At the harmonic transition-state theory on RPBE//rev-vdW-DF2 level, the reaction CH3C(O)CHCCH2* + O* → CH3C(O)CHCCH* + OH* on the Mo(321) surface shows a log10 of the forward rate constant in s⁻¹ (200 °C, per site at unit coverages) of 2.7, a log10 of the forward rate constant in s⁻¹ (300 °C, per site at unit coverages) of 4.6, a log10 of the forward rate constant in s⁻¹ (400 °C, per site at unit coverages) of 5.9 and a log10 of the backward rate constant in s⁻¹ (300 °C, per site at unit coverages) of -0.9.
At the harmonic transition-state theory on RPBE//rev-vdW-DF2 level, H2O* → OH* + H* on the Si-terminated tetragonal MoSi2(112) surface shows a log10 of the forward rate constant in s⁻¹ (200 °C) of 8.3, a log10 of the forward rate constant in s⁻¹ (300 °C) of 8.9, a log10 of the forward rate constant in s⁻¹ (400 °C) of 9.3, a log10 of the backward rate constant in s⁻¹ (300 °C, per site at unit coverages) of -3.7 and a log10 of the reaction probability per collision from the gas (300 °C) of -5.5.
At the harmonic transition-state theory on r²SCAN+rVV10//rev-vdW-DF2 level, the reaction Ir(MeCp)* + H* → Ir* + MeCpH* on Ir(111) (MeCpH: 1-methylcyclopentadiene) (remark: the same calculation in rev-vdW-DF2 missed its lab check on barriers; the saddle is only one stage's, and another may be higher; a much lower path may exist; DFT didn't follow the whole path) shows a log10 of the forward rate constant in s⁻¹ (200 °C, per site at unit coverages) of -10.0, a log10 of the forward rate constant in s⁻¹ (300 °C, per site at unit coverages) of -6.3, a log10 of the forward rate constant in s⁻¹ (400 °C, per site at unit coverages) of -3.7 and a log10 of the backward rate constant in s⁻¹ (300 °C, per site at unit coverages) of 6.3.
At the harmonic transition-state theory on r²SCAN+rVV10//rev-vdW-DF2 level, Ti(C2H5)Br3(a) → TiBr3(a) + C2H5(a) at the Al-terminated Al3Ti(110) surface (remark: the same calculation in rev-vdW-DF2 missed its lab check on barriers) shows a log10 of the forward rate constant in s⁻¹ (200 °C) of 9.2, a log10 of the forward rate constant in s⁻¹ (300 °C) of 10.0 and a log10 of the forward rate constant in s⁻¹ (400 °C) of 10.6.